Computed values

Q: What does PET-OMAD-S (machine-learned potential) give for TaNbO5 (P21/m) (-1.5% biaxial strain in the (001) plane)?
A: The energy difference ΔE with respect to the unstrained lattice is 5.732 meV atom⁻¹ and the direction-averaged in-plane stress σip (positive for tension) is -4.035 GPa.

Task: estimate the PET-MAD-S 1.6 (machine-learned potential) result for ordered In0.5Ga0.5N (P3m1) (+2.4% uniaxial strain along [1-100]).
Answer: energy difference ΔE with respect to the unstrained lattice 4.589 meV atom⁻¹ and uniaxial stress (tension positive) 4.687 GPa

Task: estimate the MACE-MPA-0 (machine-learned potential) result for LuScSi2O7 (C2) (+1.6% biaxial strain in the (010) plane, other dimensions held).
Answer: energy difference ΔE with respect to the unstrained lattice 7.044 meV atom⁻¹ and direction-averaged in-plane stress σip (positive for tension) 5.574 GPa

Q: What does DFT-PBEsol give for GaAl2As3 (P3m1) (+1% biaxial strain in the (11-20) plane)?
A: The energy difference ΔE with respect to the unstrained lattice is 2.062 meV atom⁻¹ and the direction-averaged in-plane stress σip (positive for tension) is 1.460 GPa.

Task: estimate the DFT-PBEsol result for a freestanding sheet of Sb2Se2Te (+3% biaxial strain in its plane).
Answer: energy difference ΔE with respect to the unstrained lattice 13.58 meV atom⁻¹ and average in-plane stress σ2D (+ tensile, − compressive) 2.394 N/m

Q: What does DFT-PBEsol give for Na2PtO2 (Immm) (+1.5% uniaxial strain along [001], other dimensions held)?
A: The energy difference ΔE with respect to the unstrained lattice is 0.824 meV atom⁻¹ and the uniaxial stress (tension positive) is 1.723 GPa.

Q: What does GFN1-xTB (tight binding) give for ordered AlAs0.5P0.5 (P-4m2) (-3% uniaxial strain along [001])?
A: The energy difference ΔE with respect to the unstrained lattice is 3.477 meV atom⁻¹ and the uniaxial stress (tension positive) is -1.639 GPa.

Q: What does DFT-PBE give for Si2CN4 (Aea2) (+2% biaxial strain in the (001) plane)?
A: The energy difference ΔE with respect to the unstrained lattice is 13.56 meV atom⁻¹ and the direction-averaged in-plane stress σip (positive for tension) is 8.001 GPa.